Calculated properties

Q: What does r2SCAN+rVV10 give for the etch step (*Si)GeF3 + *Ge-F → *Si + *Ge + GeF4(g) (GeF4 leaving, with a neighbour's F; once the site has reacted with 2 F2) on fluorine-passivated Si₀.₅Ge₀.₅(100)-2×1 surface with a single F bonded to every dimer atom (at the Ge that starts bonded to F at 1.70, F at 1.76, F at 1.76, F at 2.27 and Si at 2.37 Å, whose 2.37 Å bond breaks, 1.22 nm² cell) (remark: one random arrangement of the alloy; the saddle covers only a later part of the step)?
A: The difference in outward supercell dipole between the transition state and the starting surface (TS minus surface) is 0.06 e Å, the net charge on the reacting Si atom at the transition state from Hirshfeld population analysis is -0.06 e and the net charge on the reacting F atom at the transition state from Hirshfeld population analysis is -0.19 e.